- Ag₃PSe₄ (space group P-43n): DFT (r2SCAN) average QTAIM atomic volume of Ag 22.8 Å3, average QTAIM atomic volume of P 15.0 Å3, average QTAIM atomic volume of Se 27.0 Å3
- Al₄GeS₇ (space group Pmn2₁): DFT (r2SCAN) electric field gradient Vzz at Ge -6.47 ×10²¹ V/m², EFG asymmetry parameter η at the Ge site 0.30, magnitude of CQ(Ge) 30.7 MHz, highest zero-field quadrupole resonance frequency of the Ge nuclei 5.08 MHz